r2SCAN+rVV10 predicts that a shorted capacitor of wurtzite Al0.67Sc0.33N (0001) between Ti-ended TiN(111) electrodes (8 cation planes thick, ordered alloy with zigzag chains of the rarer cation, rock-salt TiN strained to fit the film, abrupt single-domain model, polarized from bottom to top, with one added N atom in the layer of cation plane 7 from the bottom, one per 55 Å², neutral cell, planes counted from the interface that the polarization points away from) (remark: not checked against measurements; the electrode is strained by up to 5.6%; the defect may be spread over several sites) has an energy shift of the bands in cation layer 1 upon defect formation (EF set to zero) of -0.05 eV, an energy shift of the bands in cation layer 2 upon defect formation (EF set to zero) of -0.18 eV, an energy shift of the bands in cation layer 3 upon defect formation (EF set to zero) of -0.32 eV, an energy shift of the bands in cation layer 4 upon defect formation (EF set to zero) of -0.48 eV, an energy shift of the bands in cation layer 5 upon defect formation (EF set to zero) of -0.66 eV and an energy shift of the bands in cation layer 6 upon defect formation (EF set to zero) of -0.78 eV.